Computed values

SOGGA predicts that TiAlCu6 in Pmm2 (remark: doubtful: it includes the strain energy of another functional's geometry) has an enthalpy of mixing ΔH_mix from the Pmmn end members TiCu3 and AlCu3 of 27.58 meV atom⁻¹.
DFT (r2SCAN) predicts that a sheet of CoO8Cl2 in R-3 (1 layer) (remark: doubtful: it includes the strain energy of another functional's geometry) has a formation energy of -0.1 eV per atom.
PET-OMat-S (machine-learned potential) predicts that orthorhombic Fe2CrMn in Immm, No. 71 has a Voigt–Reuss–Hill shear modulus of 73.50 GPa, an E_Hill of 189.8 GPa, an elastic stiffness c11 of 278.6 GPa, an elastic stiffness c12 of 52.24 GPa, an elastic stiffness c13 of 125.4 GPa and an elastic stiffness c33 of 202.6 GPa.
hybrid DFT (HSE06) predicts that the (11-20) surface of hexagonal ScMoC2 in P6_3/mmc, No. 194 (4.7 Å film) has a work function φ of 4.0 eV.